DFT results

## gas-phase protonolysis TS for TaF5 + HCOOH → Ta(HCOO)F4 + HF, singlet-state reaction
ωB97X-D3(BJ) results
imaginary frequency ν‡ (absolute value): 171 1/cm
sum of Hirshfeld charges on the atoms of the first reactant: -0.01 e

## the transition state of the gas-phase oxidative addition MoCp(CO)(NO) + H2 → MoH2Cp(CO)(NO), quintet path, step 1 of 2
ωB97X-D3(BJ) results
imaginary frequency ν‡ (absolute value): 246 1/cm
sum of Hirshfeld charges on the atoms of the first reactant: -0.04 e
net spin population on the first reactant fragment: 3.93

## gas-phase abstraction TS for SiCl(CH3)3 + H → Si(CH3)3 + HCl, via the spin-doublet route
ωB97X-D3(BJ) results
imaginary frequency ν‡ (absolute value): 267 1/cm
internuclear distance R(Si–H) of the additional bond between the two reactant fragments: 1.69 Å
Mayer bond order for the additional inter-reactant Si-H bond: 0.50
sum of Hirshfeld charges on the atoms of the first reactant: -0.03 e
net spin population on the first reactant fragment: 0.65

## the transition state of the gas-phase addition MoOCl3 + BH3 → MoH(BH2O)Cl3, doublet path, step 2 of 2
ωB97X-D3(BJ) results
imaginary frequency ν‡ (absolute value): 321 1/cm
sum of Hirshfeld charges on the atoms of the first reactant: -0.06 e
net spin population on the first reactant fragment: 1.00

## gas-phase abstraction TS connecting the reactants AlF3 + SiCl3 to the products AlF2 + SiCl3F, via the spin-doublet route
ωB97X-D3(BJ) results
imaginary frequency ν‡ (absolute value): 131 1/cm
internuclear distance R(Al–Si) of the additional bond between the two reactant fragments: 2.73 Å
Mayer bond order for the additional inter-reactant Al-Si bond: 0.42
sum of Hirshfeld charges on the atoms of the first reactant: -0.16 e
net spin population on the first reactant fragment: 0.65

## transition state of the gas-phase oxidative addition IrCp(CO) + CH3OH → IrH(CH3O)Cp(CO), singlet-state reaction
ωB97X-D3(BJ) results
imaginary frequency ν‡ (absolute value): 1309 1/cm
sum of Hirshfeld charges on the atoms of the first reactant: 0.08 e

## activated complex of the gas-phase reaction in which SiH4 silylates SiH3I to yield Si2H6 and HI, singlet-state reaction
ωB97X-D3(BJ) results
imaginary frequency ν‡ (absolute value): 801 1/cm
internuclear distance R(Si–H) of the additional bond between the two reactant fragments: 1.67 Å
Mayer bond order for the additional inter-reactant Si-H bond: 0.35
internuclear distance R(I–Si) of the additional bond between the two reactant fragments: 3.78 Å
Mayer bond order for the additional inter-reactant I-Si bond: 0.12
sum of Hirshfeld charges on the atoms of the first reactant: -0.21 e

## transition state of the gas-phase oxidative addition CoCp(CO) + NH3 → CoH(NH2)Cp(CO), triplet PES
ωB97X-D3(BJ) results
imaginary frequency ν‡ (absolute value): 705 1/cm
sum of Hirshfeld charges on the atoms of the first reactant: 0.08 e
net spin population on the first reactant fragment: 1.91

## transition state for the protolysis reaction Zn(C2H5)2 + CH3CH(CH3)OH → Zn(CH3CH(CH3)O)(C2H5) + C2H6 in the gas phase, singlet-state reaction
ωB97X-D3(BJ) results
imaginary frequency ν‡ (absolute value): 1419 1/cm
internuclear distance R(Zn–H) of the additional bond between the two reactant fragments: 1.85 Å
Mayer bond order for the additional inter-reactant Zn-H bond: 0.12
sum of Hirshfeld charges on the atoms of the first reactant: 0.11 e

## transition state of the gas-phase abstraction WH2Cp2 + Cl → WHCp2 + HCl, via the spin-doublet route
ωB97X-D3(BJ) results
imaginary frequency ν‡ (absolute value): 739 1/cm
internuclear distance R(W–Cl) of the additional bond between the two reactant fragments: 3.24 Å
Mayer bond order for the additional inter-reactant W-Cl bond: 0.33
sum of Hirshfeld charges on the atoms of the first reactant: 0.35 e
net spin population on the first reactant fragment: 0.79

## transition state of the gas-phase ligand exchange Rh(CH2CHCHCH2)Cp + Al(CH3)3 → Rh(CH2CHCHCH2)(CH3) + Al(CH3)2Cp, step 1 of the 2-step path with 2S+1 = 1
ωB97X-D3(BJ) results
imaginary frequency ν‡ (absolute value): 122 1/cm
sum of Hirshfeld charges on the atoms of the first reactant: 0.27 e

## the transition state of the gas-phase protolysis MoOF4 + HN(CH3)2 → MoO(N(CH3)2)F3 + HF, singlet path
ωB97X-D3(BJ) results
imaginary frequency ν‡ (absolute value): 194 1/cm
sum of Hirshfeld charges on the atoms of the first reactant: -0.09 e